Computed values

Task: estimate the r2SCAN+U result for Fe4(PO4)3 (Cc).
Answer: shear modulus G 45.2 GPa, Young's modulus of elasticity 121 GPa, Poisson's ratio (μ) 0.34, mass density 3.75 g/cm³, K 121 GPa and elastic anisotropy index Aᵁ 0.39